Simulation summary

| Crystal | Symmetry | Functional | Result |
|---|---|---|---|
| orthorhombic LuFeB4 | Pbam, No. 55 | r²SCAN + spin-orbit coupling | orbital moments (spins along b, Fe) 0.026 μB |
| triclinic MnPO4 | P-1, No. 2 | r²SCAN + spin-orbit coupling | orbital moments (spins along [0.07 0.15 1], Mn) -0.007 μB |
| tetragonal CuMnS2 | P-4m2, No. 115 | r²SCAN + spin-orbit coupling | orbital moments (spins along c, Mn) 0.001 μB; orbital moments (spins along c, S) -0.003 μB; orbital moments (spins along a, Mn) 0.002 μB; orbital moments (spins along a, S) -0.002 μB |
| tetragonal La2TiAu3Ge4 | P-4m2, No. 115 | r²SCAN + spin-orbit coupling | orbital moments (spins along c, La) -0.004 μB; orbital moments (spins along c, Ti) -0.011 μB; orbital moments (spins along [110], Ti) -0.035 μB |
| tetragonal Zr4CoSi | P4/mcc, No. 124 | r²SCAN + spin-orbit coupling | orbital moments (spins along c, Zr) -0.005 μB; orbital moments (spins along a, Zr) -0.006 μB |
| rhombohedral FePt4 | R-3m, No. 166 | r²SCAN + spin-orbit coupling | orbital moments (spins along a, Fe) 0.060 μB |
| NiRuRhPt | I-4m2 | r²SCAN + spin-orbit coupling | orbital moments (spins along [1 0 −0.60], Ni) 0.039 μB; orbital moments (spins along [1 0 −0.60], Ru) 0.008 μB; orbital moments (spins along [1 0 −0.60], Rh) 0.003 μB; orbital moments (spins along [1 0 −0.60], Pt) 0.005 μB; orbital moments (spins along b, Ni) 0.030 μB |
| tetragonal CoNiPt4 | P4/mmm, No. 123 | r²SCAN + spin-orbit coupling | orbital moments (spins along c, Co) 0.080 μB; orbital moments (spins along c, Ni) 0.035 μB; orbital moments (spins along [110], Co) 0.043 μB; orbital moments (spins along [110], Ni) 0.010 μB |